{"compound": "Si(100)-(2×1), with one Cl on each dimer atom", "system": "one impact of a neutral 5 eV F atom, incident along the normal, on a line that passes 1.91 Å from Si 1.2 Å below the top and 0.14 Å from Si 2.5 Å below the top, slab at 0 K", "method": "r2SCAN molecular dynamics", "remark": "not checked against measurements; one trajectory, not a mean", "relaxed vertical depth of the F left in or on the host, below its highest atom, negative above [Å]": 1.4, "number of ruptured slab bonds left unhealed between the remaining atoms after relaxation": 1, "number of bonds formed in the slab between the remaining atoms after relaxation": 0.00}